We ran Meep, on r2SCAN on Al6Fe5 (space group I4/mmm) and found that its wire-grid extinction ratio at 193 nm is 24.1 dB and its wire-grid transmittance at 193 nm is 33 %.